DFT results

compound & symmetry & measured & theory & remark & formation energy from the elements [eV per atom] \\
\hline
AgAlSSe & Cc & - & LDA & doubtful: it includes the strain energy of another functional's geometry & -0.7 \\
scandium niobium silicide (ScNbSi$_2$) & Pmn2$_1$, #31 & - & PBE & - & -0.7 \\
orthorhombic tungsten(IV) telluride & - & formation enthalpy = -38 kJ/mol (single crystal, 298.15 K, fluorine combustion calorimetry) & LDA & doubtful: it includes the strain energy of another functional's geometry & -0.1 \\
CuSeS & Pmn2$_1$, #31 & - & PBE+D3(BJ) & doubtful: it includes the strain energy of another functional's geometry & -0.1 \\
aluminium monoxycarbide & P$\bar{6}$m2, #187 & - & r2SCAN & doubtful: it includes the strain energy of another functional's geometry & -1.4 \\
Na$_2$Li$_2$ScNbN$_4$ & Pm, #6 & - & PW91 & doubtful: it includes the strain energy of another functional's geometry & -0.8 \\
NbW$_2$CN$_2$ & C2, #5 & - & r2SCAN & - & -0.6 \\
TaWGe4 & Cmmm & - & PBEsol & - & -0.2 \\
intermetallic Hf$_2$RuNi & Fm$\bar{3}$m, #225 & - & rVV10 & doubtful: it includes the strain energy of another functional's geometry & -0.6 \\
magnesium zinc oxide (MgZn$_3$O$_4$) & Cm, #8 & - & LDA & doubtful: it includes the strain energy of another functional's geometry & -1.9 \\
GeSiO$_4$ & Cc, #9 & - & MACE-MPA-0 (machine-learned potential) & - & -2.4 \\
gallium aluminum bismuth arsenide (Ga$_2$Al$_2$BiAs$_3$) & Fmm2, #42 & - & PBEsol & - & -0.2 \\
intermetallic Ta$_3$CoW$_2$Mo$_3$ & R3, #146 & - & PBE & - & 0.0 \\
Pb$_3$SnSeTe$_3$ & P4/mmm, #123 & - & SevenNet-0 (machine-learned potential) & - & -0.4 \\
Nb$_2$CN & P$\bar{3}$m1, #164 & - & PET-MAD-S 1.6 (machine-learned potential) & - & -1.0 \\
CrB-type niobium monoboride & - & - & MACE-MPA-0 (machine-learned potential) & - & -0.8 \\